DFT results

According to r²SCAN, NiAgLa<sub>2</sub>O<sub>5</sub> [P4/mbm] (remark: the magnetic order is undecided) has a maximum magnetic moment on an individual atom of 0.65 Bohr magnetons, a volume magnetization μ<sub>0M</sub> of 0.09 T and a FM stabilisation energy against the most favourable competing order of 1 meV per magnetic atom. At the r²SCAN+U level, CrOF<sub>2</sub> [Cc] (remark: the magnetic order is undecided) shows a maximum magnetic moment on an individual atom of 1.86 Bohr magnetons, a volume magnetization μ<sub>0M</sub> of 0.54 T and a FM stabilisation energy against the most favourable competing order of 1 meV per magnetic atom. At the r²SCAN+U level, OsFeSr<sub>2</sub>O<sub>6</sub> [P4/m] shows a maximum magnetic moment on an individual atom of 3.90 Bohr magnetons and a volume magnetization μ<sub>0M</sub> of 0.00 T. At the r²SCAN+U level, FeSr<sub>2</sub>SbO<sub>6</sub> [I4/m] shows a maximum magnetic moment on an individual atom of 4.01 Bohr magnetons, a volume magnetization μ<sub>0M</sub> of 0.00 T and a FM stabilisation energy against the most favourable competing order of -44 meV per magnetic atom. At the r²SCAN level, CaMnF5 [C2/c] shows a maximum magnetic moment on an individual atom of 3.20 Bohr magnetons, a volume magnetization μ<sub>0M</sub> of 0.00 T and a FM stabilisation energy against the most favourable competing order of -28 meV per magnetic atom. According to r²SCAN, KFe2AsO5 [R3] (remark: the magnetic order is undecided) has a maximum magnetic moment on an individual atom of 3.89 Bohr magnetons, a volume magnetization μ<sub>0M</sub> of 0.00 T and a FM stabilisation energy against the most favourable competing order of -224 meV per magnetic atom. At the r²SCAN+U level, FeMgF<sub>6</sub> [C2] (remark: the magnetic order is undecided) shows a maximum magnetic moment on an individual atom of 3.30 Bohr magnetons, a volume magnetization μ<sub>0M</sub> of 0.44 T and a FM stabilisation energy against the most favourable competing order of 0.0 meV per magnetic atom. According to r²SCAN+U, Fe<sub>2</sub>La<sub>2</sub>SrO<sub>7</sub> [I4mm] has a maximum magnetic moment on an individual atom of 3.87 Bohr magnetons, a volume magnetization μ<sub>0M</sub> of 0.00 T and a FM stabilisation energy against the most favourable competing order of -276 meV per magnetic atom. At the r²SCAN+U level, FeCuLa<sub>2</sub>O<sub>6</sub> [R-3] shows a maximum magnetic moment on an individual atom of 4.01 Bohr magnetons and a volume magnetization μ<sub>0M</sub> of 0.68 T. At the r²SCAN level, ReEu<sub>2</sub>NaH<sub>6</sub> [Fm-3m] shows a maximum magnetic moment on an individual atom of 6.81 Bohr magnetons, a volume magnetization μ<sub>0M</sub> of 1.40 T and a FM stabilisation energy against the most favourable competing order of 15 meV per magnetic atom. According to r²SCAN, CrNiY<sub>2</sub>O<sub>6</sub> [P2<sub>1</sub>/c] (remark: the magnetic order is undecided) has a maximum magnetic moment on an individual atom of 1.78 Bohr magnetons, a volume magnetization μ<sub>0M</sub> of 0.43 T and a FM stabilisation energy against the most favourable competing order of 1 meV per magnetic atom. At the r²SCAN level, Co<sub>8</sub>Fe<sub>7</sub>Sb [Pm-3m] shows a maximum magnetic moment on an individual atom of 3.16 Bohr magnetons, a volume magnetization μ<sub>0M</sub> of 2.16 T, an abs((N_↑ − N_↓)/(N_↑ + N_↓)) at E<sub>F</sub> of 20 % and a FM stabilisation energy against the most favourable competing order of 143 meV per magnetic atom.